Calculated properties

According to HISS, Ga2STe (space group C2/m) has a computed band gap of 1.7 eV.

At the MS0 level, the (11-20) surface of RaCa2As2 (space group P-3m1) (9.7 Å film) shows an E_vac − E_VBM of 3.6 eV.

According to WC, a neutral Si vacancy (3-fold site) in YAlSi2 (space group P-3m1) (32-atom cell, from the pure elements) (remark: doubtful: it includes the strain energy of another functional's geometry) has a ΔEf of 0.1 eV.

At the r²SCAN+D3(BJ)-ATM level, a Lu2O5Ti(001) slab (space group Cmcm) (15.4 Å thick film) shows an electron affinity (EA) of 1.1 eV.

At the r2SCAN level, Vac_Se (q = 0) (next to 3 Ba, 2 Pb and 1 Sr) in Ba2PbSe4Sr (space group P2/m) (supercell of 32 atoms) shows an average displacement of first-nearest-neighbor atoms away from the defect site of -0.048 angstrom and a maximum host-atom displacement Δr_max of 0.315 angstrom.

According to PBEsol, BaGeNi2 (space group R-3m) has a compression modulus of 74 GPa.

At the BEEF-vdW level, As4BGa4Sb (space group R3m) (remark: doubtful: it includes the strain energy of another functional's geometry) shows a formation energy per atom of -0.1 eV per atom.

At the HISS level, plutonium(III) oxysulfide (space group P-3m1) shows a computed band gap of 1.2 eV.

According to BLYP, an Ir4Sc3Ti(110) slab (space group P4/mmm) (6.6 Å thick film) has a work function of 3.5 eV.

At the r2SCAN level, Ru6Ta5Zr (space group P2/m) shows a smallest interatomic separation of 2.663 angstrom.

At the MS0 level, Sb_Hf (site 2 of 2) in Hf2S8SnTa (space group P3m1) (sublattice concentration 1/8) shows an electronic density of states near the Fermi level (within about 0.4 eV) of 0.200 states/eV per atom.

At the MVS level, Sn_Ga in AlGaIn2N4 (space group P-42m) (sublattice concentration 1/4) shows a computed largest gap near EF of 1.300 eV and a computed energy of the lowest unoccupied state relative to the highest occupied state of 0.000 eV.

According to WC, a Br4Cl2TeTl2(001) slab (space group C2/m) (12.1 Å thick film) has an electron affinity (EA) of 4.2 eV.

According to HISS, Br3FeTl (space group Pnma) (remark: doubtful) has a computed band gap of 3.1 eV.

According to r²SCAN+D4+SOC, Cu substituting for Au in SrAu3Ag2 (space group P6/mmm) (1 in 18) has an electronic density of states near the Fermi level (within about 0.4 eV) of 0.367 states/eV per atom.

According to rSCAN, Ag3PS3 (space group R3c) (remark: doubtful: it includes the strain energy of another functional's geometry) has a formation energy per atom of -0.2 eV per atom.

At the BEEF-vdW level, Ag3Co2Cu (space group P3m1) shows a magnetic moment of 0.6 μB per atom.

At the r2SCAN level, a Fe5ScTa4(101) slab (space group P4/mmm) (8.9 Å thick film) (remark: doubtful) shows a work function of 4.0 eV.

According to HSE06, Ag2Cs3KSb2 (space group Pm) has a computed band gap of 1.6 eV.

According to PBEsol, a La2PdRh2(100) slab (space group P4/mbm) (11.0 Å thick film) has an electronic density of states near the Fermi level (within about 0.2 eV) of 0.415 states/eV per atom.

At the mBEEF level, LaZrNbN3 (space group P21/m) shows a computed band gap of 0.0 eV.

At the HSE06 level, a H4MgSr(010) slab (space group Cmc21) (19.9 Å thick film) shows a vertical distance between the film's topmost and bottommost nuclei of 18.86 angstrom and a smallest interatomic separation of 1.861 angstrom.

At the r2SCAN level, Vac_In (q = 0) (site 1 of 2) in AuIn4Ti5 (space group P4/mmm) (supercell of 40 atoms) shows an electronic density of states near the Fermi level (within about 0.4 eV) of 0.925 states/eV per atom.

At the LDA level, C_B in manganese monoboride (space group Cmcm) (with 12.5% carbon) shows an electronic density of states near the Fermi level (within about 0.4 eV) of 0.727 states/eV per atom, a spin polarization near the Fermi level of 21.78 %, a total magnetization of the cell of 12.35 Bohr magnetons and a largest atomic spin magnetic moment of 1.563 Bohr magnetons.